Simulation summary

| compound | symmetry | system | functional | remark | result |
|---|---|---|---|---|---|
| ordered Hf0.5Zr1.5CN | Pmm2 | niobium on the zirconium site (Nb_Zr) (site 3 of 3), 1 out of 12 | HSE06 hybrid DFT | - | density of states within about 0.4 eV of the Fermi level 0.214 states/eV per atom |
| Nb4ZnAlC2 | P-6m2 | tantalum on the niobium site (Ta_Nb) (site 1 of 2), 1 out of 16 | DFT (PBEsol) | - | density of states within about 0.4 eV of the Fermi level 0.432 states/eV per atom |
| TaCoAl2 | P4/mmm | - | r2SCAN+SOC | - | density of states within about 0.4 eV of the Fermi level 0.427 states/eV per atom |
| Ni2Au3CuSn6 | P-3m1 | neutral copper on the tin site (Cu_Sn) (site 2 of 3), 36-site supercell | SOGGA | - | density of states within about 0.4 eV of the Fermi level 0.412 states/eV per atom |
| MgHfNi4 | F-43m | - | r2SCAN+rVV10 | - | density of states within about 0.4 eV of the Fermi level 0.720 states/eV per atom |
| In2Te | P-3m1 | neutral In interstitial, 54-atom cell | DFT (PBEsol) | doubtful | density of states within about 0.4 eV of the Fermi level 0.371 states/eV per atom |
| Co3Al3Si | R-3m | neutral silicon on the cobalt site (Si_Co), 28-site supercell | r2SCAN+rVV10 | - | density of states within about 0.4 eV of the Fermi level 0.408 states/eV per atom; spin polarisation near the Fermi level 3.36 %; net spin moment of the cell 4.284 μB; largest spin moment on one atom 0.563 μB |
| Cr2Co | I4/mmm | rhodium on the cobalt site (Rh_Co), 1 out of 9 | v2-sregTM | - | density of states within about 0.4 eV of the Fermi level 0.925 states/eV per atom |
| TaCo2Cu | Fm-3m | manganese on the tantalum site (Mn_Ta), 1 out of 8 | r2SCAN meta-GGA | - | density of states within about 0.4 eV of the Fermi level 0.568 states/eV per atom; spin polarisation near the Fermi level 5.15 %; net spin moment of the cell 5.39 μB; largest spin moment on one atom 3.299 μB |
| HfZrMoS6 | P312 | - | DFT (PBEsol) | - | density of states within about 0.4 eV of the Fermi level 0.627 states/eV per atom |
| La2Y2Sn2O | I4/mmm | - | r2SCAN meta-GGA | - | density of states within about 0.4 eV of the Fermi level 0.776 states/eV per atom |
| Zr2Pt9Sn | P4/mmm | - | HSE06 hybrid DFT | - | density of states within about 0.4 eV of the Fermi level 0.170 states/eV per atom |